Computed values

formula & space group & case & expt. & method & remark & calculated band gap [eV] \\
\hline
monoclinic Y2Sc2Se3S & Pm, monoclinic & -1% (001) biaxial strain & - & HISS & - & 0.00 \\
rhombohedral LiScSn2O6 & R3, rhombohedral & ε_[0001] = -2.4%, uniaxial & - & HSE06 & - & 4.55 \\
trigonal BeZn2Se3 & P3m1, trigonal & keeping the BeZn2S3 lattice & - & HSE06 & - & 3.03 \\
CsBaCl3 & P4/mbm & - & - & HSE06 & - & 6.32 \\
tetragonal InB3P2Sb2 & P-4m2, tetragonal & - & - & r²SCAN & doubtful: the gap is so narrow that the bands may be crossed or inverted & 0.04 \\
rock-salt MgO & - & ε_[111] = +2.25%, uniaxial & unstrained MgO (rock-salt, Fm-3m): band gap 7.8 eV (approximate) & DD-RSH-CAM & - & 8.22 \\
tetragonal HfMo3N4 & I4/mmm, tetragonal & - & - & r²SCAN+D3(BJ) & - & 0.00 \\
trigonal ScNi2P2 & P-3m1, trigonal & - & - & r²SCAN+rVV10 & - & 0.00 \\
cubic BaSrIrNiO6 & F-43m, cubic & - & - & TPSS & - & 0.33 \\
tetragonal Ba3Sc2O7 & I4/mmm, tetragonal & - & - & HSE06 & - & 0.00 \\
tetragonal Fr2WOCl5 & I4mm, tetragonal & - & - & HSE12 & - & 0.00 \\
rhombohedral Sc2AgC & R-3m, rhombohedral & - & - & HISS & doubtful: it relaxed to a cell whose proportions differ from the given one's by over 8% & 0.00 \\